Simulation summary

formula, space group, theory, energy of formation [eV per atom]
Ba2ZnIn, P4/mmm, WC, -0.28